First-principles data

* Ba₃P₄ (space group No. 43): r²SCAN heat of formation -1.17 eV per atom
* Li₄Fe₃GaO₈ (space group No. 166): r2SCANh ρ 4.56 g/cm³, energy relative to competing phases 38 meV/atom